First-principles data

Compound & System & Theory & Remark & Segregation energy from its most stable site in bulk Ru (negative if bound) (most stable site) [eV] \\
\hline
Ta at the (10-13)[1-210] symmetric tilt grain boundary in hcp Ru & 1.5 solute atoms per nm² & DFT (r2SCAN) & this method missed its lab check & -0.58 \\